We ran EAM (force field) on Ni3Ag2PtCu9 (Cm, monoclinic) and found that its bulk modulus is 122 GPa.
When PdSnS4 (P2/m, monoclinic) is calculated with DFT (LDA) (remark: doubtful: it relaxed to a cell whose proportions differ from the given one's by over 8%), the density of states within about 0.2 eV of the Fermi level is 0.166 states/eV per atom.
When Sr2AgAuO4 (C2/m, monoclinic) is calculated with DFT-PBEsol, the shear modulus (Hill average) is 33.37 GPa, the Young's modulus (Hill average) is 89.31 GPa, the Poisson's ratio (Hill average) is 0.338, the longitudinal speed of sound in a polycrystal is 4.311 km/s and the transverse speed of sound in a polycrystal is 2.132 km/s.
When Mo4GaTe4Se4 (F-43m, cubic) ((001)-plane biaxial strain: -0.75%) is calculated with DFT-PBEsol, the density is 7.213 g/cm³, the mean distance to the nearest neighbour is 2.497 Å, the shortest distance from Te to its first shell of neighbours is 2.533 Å, the longest distance from Te to its first shell of neighbours is 2.533 Å and the strain normal to the (001) plane is 0.752 %.
When Ir3RhPt2 (P3m1, trigonal) is calculated with DFT-HSE06, the density of states within about 0.2 eV of the Fermi level is 1.259 states/eV per atom.
We ran DFT-PBEsol on SrPdPt2O6 (Cmmm, orthorhombic) and found that its density of states within about 0.2 eV of the Fermi level is 0.156 states/eV per atom.
We ran HSE06+D3 on AlH2Br (C2/m, monoclinic) and found that its calculated band gap is 5.65 eV.
When ScInPbCl6 (P312, trigonal) (+0.5% strain applied along the [0001] axis) is calculated with DFT-PBEsol, the energy relative to the unstrained cell is 0.003 meV/atom and the uniaxial stress, positive in tension is 0.045 GPa.